First-principles data

Ba2Sc2O5 (space group P4/mmm, tetragonal), at 20 GPa / PBEsol / cell volume per atom 13 Å³/atom
vacancy-ordered double perovskite Cs2ZrI6 / PET-OMat-S (machine-learned potential) / formation energy per atom -1.4 eV atom⁻¹
Ba3Ge2Si2 (space group Immm, orthorhombic), +2.25% equibiaxial strain in (001) / r2SCAN / calculated bandgap energy 0.0 eV
La2SnBr2 (space group R-3m, rhombohedral) / HSE06+D3 / calculated bandgap energy 0.5 eV